Simulation summary

Task: estimate the r2SCAN result for a Hf dopant on a Zr site in Y3Zr3TaN8 in R-3m, #166 (1 in every 12 substituted).
Answer: unit cell dimension a 6.513 Å, lattice constant c 16.54 Å, mean dopant-site bond length (CN = 6) 2.249 Å and ΔV_atom/V_atom -0.143 %

Q: What does r2SCAN give for the (110) surface of chalcopyrite CuGaSe2 in I-42d (4.0 Å film)?
A: The EA is 3.48 eV.
Experiment gives CuGaSe2 (I-42d) an electron affinity of 4 eV.